Simulation summary

compound, space group, functional, ΔE_f [eV atom⁻¹]
ScLa₂Ge₂, "P4/mbm, no. 127", r²SCAN, -0.88
BiBO3, P213, HSE, -1.82